{"compound": "gas-phase dissociative ionization e⁻ + HfCl4(NMe3) → HfCl3(NMe3)⁺ + Cl + 2 e⁻", "method": "B2GP-PLYP-D3(BJ)//ωB97X-D3(BJ)", "remark": "not checked against measurements", "0 K thermochemical limit for the reaction [eV]": 10.44}
{"compound": "Ga2O3 (amorphous)", "system": "O atom (neighbours Ga at 1.92 Å (which has 5 O), Ga at 1.96 Å (3 O), Ga at 2.03 Å (5 O), Ga at 2.10 Å (5 O); 3.53 Å from the defect) at an O vacancy (charge 0; the missing O was bonded to 3 Ga; nearest metals Ga at 1.2 Å, Ga at 1.9 Å, Ga at 2.5 Å, Ga at 3.3 Å and Ga at 3.4 Å), 1 eV broadening, energy scale calibrated to ZnO's measured peak", "method": "r²SCAN with half a core hole", "remark": "such values missed their lab check; a learned potential made the glass; includes a lasting rearrangement of the glass", "photon energy of the 5th of 6 absorption maxima at the oxygen K edge [eV]": 544.9, "photon energy of the 6th of 6 absorption maxima at the oxygen K edge [eV]": 546.7}
{"compound": "bare Mo(110)", "system": "bis(cyclopentadienyl)dihydridomolybdenum adsorbed on a full inhibitor layer of butanethiol (bound by BuSH → C4H9S* + ½ H2; 5.9 per nm²), less one molecule per cell,, 1.54 nm² cell, gas at 10 Pa", "method": "transition-state theory on r²SCAN+rVV10", "remark": "not checked against measurements; with estimated vibrations", "log10 of the equilibrium site occupancy (fraction of sites) by the intact molecule at 250 °C, neglecting reactions": -9.2}
{"compound": "amorphous In-Ga mixed oxide with a molar In-to-Ga ratio of 3:1", "system": "In atom (bonded to 5 O; to 6 O without the defect; 2.32 Å from the defect) at an O vacancy (charge +2; the missing O was bonded to 3 In and 1 Ga; nearest metals In at 2.2 Å, Ga at 2.3 Å, In at 2.3 Å, In at 2.8 Å and Ga at 3.1 Å)", "method": "r2SCAN", "remark": "not checked against measurements; a learned potential made the glass; without the cell's charged background, about 0.2 eV higher per unit of positive charge; with the core hole its sign may differ", "In 1s binding energy shift in the initial-state approximation, relative to the In mean in the pristine film [eV]": 0.72, "initial-state In 1s core-level shift (CLS) from the same atom's binding energy in the pristine structure [eV]": 0.55}
{"compound": "diamond cubic Si", "space_group": "Fd-3m", "system": "S on Si's site next to interstitial O, charge +1, spin 1/2, about C1 symmetry, nucleus: S with 3 Si at 2.26 to 2.36 Å, part of the defect, 2.93 Å from the atom with the most spin", "method": "DD-PBE0 on HSE06 geometries", "³³S quadrupolar coupling constant C_Q [MHz]": 14.1, "local spin population from Voronoi analysis [electrons]": 0.056}
{"compound": "an isolated pair of neutral H and Ta atoms", "system": "lowest electronic state found, relative to the separate atoms", "method": "scalar-relativistic r²SCAN", "remark": "not checked against measurements; lacks spin-orbit coupling, which matters here", "energy relative to the separated atoms at R = 1 Å [eV]": 8.262, "energy relative to the separated atoms at R = 1.1 Å [eV]": 4.063, "energy relative to the separated atoms at R = 1.2 Å [eV]": 1.301, "energy relative to the separated atoms at R = 1.3 Å [eV]": -0.504, "energy relative to the separated atoms at R = 1.4 Å [eV]": -1.654}
{"compound": "CH2CHCO* + O* → CHCHCO* + OH* step on the (0001) surface of Co", "method": "rev-vdW-DF2", "C–H distance in the transition state, breaking bond [Å]": 1.48, "H-O separation at the saddle point for the nascent bond [Å]": 1.27, "imaginary frequency of the transition state (magnitude, rigid slab) [cm^-1]": 1542, "Q_ads^TS (Bader, net) [e]": -1.68, "change in forward activation energy on including zero-point energy [eV]": -0.13}
{"compound": "a regular As-As bond with added 2 H near the interface of Al2O3 on As-terminated In0.5Ga0.5As(001)", "system": "1.2 Å into the In0.5Ga0.5As from interface 1, the upper As-terminated (001) face of In0.5Ga0.5As against Al2O3", "method": "HSE06", "remark": "one site in one model; one charge is only metastable; this method missed its lab check", "thermodynamic charge transition level ε(+1/0) referenced to the In0.5Ga0.5As valence band maximum [eV]": -0.07}